Computed values

We ran PBE on a (110) slab of Ga$_{2}$NbSc (about 8 Å thick, with Ta for the outermost Nb) and found that its electronic density of states near the Fermi level (within about 0.2 eV) is 0.741 states/eV per atom. We ran PBE on the (11$\bar{2}$0) surface of TaHfSi$_{2}$ (R$\bar{3}$m) (3.7 Å film) and found that its electronic density of states near the Fermi level (within about 0.2 eV) is 0.506 states/eV per atom. When the (001) surface of TiSe (Pnma) (9.4 Å film) is calculated with LDA, the electronic density of states near the Fermi level (within about 0.2 eV) is 1.181 states/eV per atom. We ran PBE on the (11$\bar{2}$0) surface of Cu$_{2}$La (P6/mmm) (10.7 Å film) and found that its electronic density of states near the Fermi level (within about 0.2 eV) is 0.817 states/eV per atom. When a (0001) slab of Cd$_{3}$Sc (about 7 Å thick) is calculated with PBEsol (remark: doubtful), the electronic density of states near the Fermi level (within about 0.2 eV) is 0.564 states/eV per atom. When the (110) surface of ordered Ta$_{0.5}$Nb$_{0.5}$Ga$_{3}$ (Cmme) (6.9 Å film) is calculated with PBE, the electronic density of states near the Fermi level (within about 0.2 eV) is 0.583 states/eV per atom. We ran revPBE on the (110) surface of NaCl-type cerium monosulfide (7.9 Å film) (remark: doubtful) and found that its electronic density of states near the Fermi level (within about 0.2 eV) is 3.308 states/eV per atom. We ran LDA on NbSeTe (P63mc) and found that its electronic density of states near the Fermi level (within about 0.2 eV) is 1.016 states/eV per atom. We ran PBE on the (100) surface of Al$_{5}$Mn$_{2}$ (P4/mbm) (8.8 Å film) and found that its electronic density of states near the Fermi level (within about 0.2 eV) is 0.548 states/eV per atom, its spin polarization near E$_{F}$ is -23.65 % and its maximum spin magnetic moment on a single atom is 2.787 μ_B. We ran PBE on the (0001) surface of SnMn$_{3}$ (P6$_{3}$/mmc) (6.5 Å film) and found that its electronic density of states near the Fermi level (within about 0.2 eV) is 1.141 states/eV per atom, its spin polarization near E$_{F}$ is -41.90 % and its maximum spin magnetic moment on a single atom is 3.361 μ_B. When the (001) surface of rock-salt hafnium mononitride (4.5 Å film) is calculated with PBEsol, the electronic density of states near the Fermi level (within about 0.2 eV) is 0.485 states/eV per atom. We ran PBEsol on the (0001) surface of iron sesquioxide (Fe$_{2}$O$_{3}$) (R$\bar{3}$c) (8.9 Å film) and found that its electronic density of states near the Fermi level (within about 0.2 eV) is 0.833 states/eV per atom, its spin polarization near E$_{F}$ is -79.72 % and its maximum spin magnetic moment on a single atom is 3.639 μ_B. We ran PBE on copper(II) oxide (CuO) (P4$_{2}$/mmc) and found that its electronic density of states near the Fermi level (within about 0.2 eV) is 0.565 states/eV per atom and its average Fermi velocity is 2.909 10⁵ m/s. When the (010) surface of FeB-type hafnium monosilicide (7.6 Å film) is calculated with LDA, the electronic density of states near the Fermi level (within about 0.2 eV) is 0.491 states/eV per atom. We ran PBE on the (110) surface of PbGe (F-43m) (9.1 Å film) (remark: doubtful) and found that its electronic density of states near the Fermi level (within about 0.2 eV) is 0.194 states/eV per atom. We ran PBE on the (110) surface of NbTiGe$_{4}$ (F222) (4.3 Å film) and found that its electronic density of states near the Fermi level (within about 0.2 eV) is 0.541 states/eV per atom.